Within optB86b-vdW, a sheet of Ge2SSe (Pmc21) (1 layer) (remark: doubtful: it includes the strain energy of another functional's geometry) is found to have a cleavage energy Ecl of 0.5 J/m^2.

Within DFT (LDA), a 2D sheet of ScSbSTe2 (R3m) (1 layer) is found to have a cleavage energy Ecl of 0.5 J/m^2.